{"compound": "H_i at the CoSi2(001)/Si0.5Ge0.5(001) interface", "system": "at a coverage of 1.62 × 10¹⁴ atoms cm⁻²", "method": "HSE06", "remark": "a nearly equal site gives another shift; the contact is strongly strained; an idealized interface; the same calculation in r2SCAN failed its lab check", "ΔE_seg (Si0.5Ge0.5 bulk → interface) [eV]": -1.19, "ΔE_seg (CoSi2 bulk → interface) [eV]": 0.28, "energy change on moving the impurity from the interior of Si0.5Ge0.5 to the interior of CoSi2 [eV]": -1.47}